DFT results

NH$_{2}$/NH-terminated β-Si$_{3}$N$_{4}$(0001) with 6.0 NH$_{2}$ nm⁻² and 6.0 NH nm⁻², N atom (in Cl2H3HfN2; bonded to 2 H, N and Hf) of the adsorbed product of the step N-HfCl3* + N2H4 → N-HfCl2(NHNH2)* + HCl (earlier: HfCl4 binds at N-H and loses Cl as HCl), coverage 0.67 × 10¹⁴ cm⁻²
functional: r2SCAN+rVV10
remark: the product may have lower forms
shortest N–H bond length: 1.01 Å
maximum bond distance r$_{max}$(N–H): 1.02 Å
d_N-N: 1.44 Å
interatomic distance between bonded N and Hf atoms: 2.30 Å
vertical position with respect to the top non-H surface atom prior to adsorption: 2.6 Å